{"formula": "indium zinc oxide (amorphous, 5 In per 1 Zn)", "case": "In atom (bonded to 5 O; to 6 O without the defect; 2.49 Å from the defect) at interstitial H (charge -1; as a hydroxyl; nearest metals Zn at 2.2 Å, In at 2.4 Å, In at 2.5 Å, In at 2.7 Å and In at 3.1 Å)", "xc": "r²SCAN", "remark": "not checked against measurements; a learned potential made the glass; the structure isn't a minimum in HSE06; it may ionize in a larger cell; metals trap two of the electrons, and in HSE06 such forms are almost never as stable as charge +1; includes a lasting rearrangement of the glass; without the cell's charged background, about 0.2 eV higher per unit of positive charge; with the core hole its sign may differ", "initial-state In 1s binding-energy shift (relative to its element's mean in the defect-free film) [eV]": -0.12, "initial-state In 1s binding-energy shift (relative to the same atom without the defect) [eV]": 0.03}
{"formula": "amorphous mixed oxide of indium, gallium and zinc in the atomic proportions 3:2:1", "case": "In atom (bonded to 6 O; 3.62 Å from the defect) at an O vacancy holding one H (charge -1; as H on metal; the missing O was bonded to 2 In, 1 Ga and 1 Zn; nearest metals Ga at 1.9 Å, Zn at 2.1 Å, In at 2.2 Å, In at 2.4 Å and In at 3.6 Å)", "xc": "r²SCAN", "remark": "not checked against measurements; a learned potential made the glass; it may ionize in a larger cell; metals trap two of the electrons, and in HSE06 such forms are almost never as stable as charge +1; without the cell's charged background, about 0.2 eV higher per unit of positive charge; with the core hole its sign may differ", "initial-state In 1s binding-energy shift (relative to its element's mean in the defect-free film) [eV]": -0.35, "initial-state In 1s binding-energy shift (relative to the same atom without the defect) [eV]": -0.03}